DFT results

Task: estimate the GGA-PBEsol result for a neutral missing Ga atom in Cu1 Ga2 Li1 S4 in I4̄2m (calculated in a cell of 32 atoms) (remark: doubtful: the moment doesn't fit the electron count, so bands are partly filled on this k-mesh).
Answer: net μ_spin per cell 0.554 μB and largest on-site spin moment 0.046 μB

Task: estimate the DFT-LDA result for a Cr-on-Zn substitution in B1 zinc oxide (1 out of 16) (remark: doubtful: the moment doesn't fit the electron count, so bands are partly filled on this k-mesh).
Answer: net μ_spin per cell 3.037 μB and largest on-site spin moment 3.052 μB

Q: What does PBE0 give for a neutral missing Al atom in zinc blende aluminum phosphide (calculated in a cell of 54 atoms) (remark: doubtful)?
A: The net μ_spin per cell is 3 μB.

Q: What does MS2 give for a neutral missing Sn atom in cubic perovskite barium stannate (calculated in a cell of 40 atoms) (remark: doubtful: the moment doesn't fit the electron count, so bands are partly filled on this k-mesh)?
A: The net μ_spin per cell is 3.698 μB and the largest on-site spin moment is 0.326 μB.